{"compound": "alpha-quartz SiO2", "space_group": "P3221", "system": "P on Si's site next to P on Si's site, charge +1, spin 1/2, about C1 symmetry, nucleus: O with 1 P at 1.57 Å and 1 Si at 1.65 Å, 1.57 Å from the atom with the most spin", "method": "DD-PBE0 on HSE06 geometries", "remark": "this charge is never the stable one", "isotropic ¹⁷O hyperfine coupling a [MHz]": -28.9, "axial ¹⁷O hyperfine coupling b (A∥ = a + 2b) [MHz]": -7.28, "quadrupole coupling eQVzz/h of ¹⁷O [MHz]": -7.82, "net spin on the atom (in its Voronoi cell) [electrons]": 0.039}
{"compound": "N on O's site in amorphous InGaZnO4 of low density (4.75 g/cm³)", "system": "at an O site originally bonded to Ga at 1.83 Å, Ga at 1.85 Å, Zn at 1.90 Å", "method": "DD-PBE0", "remark": "a learned potential made the glass; not checked against measurements, and a related check on crystals missed; a single hole may be bound too weakly; one site in one model; includes a lasting rearrangement of the glass", "transition level below conduction band (+1/0) [eV]": 2.16, "transition level above valence band (+1/0) [eV]": 1.98}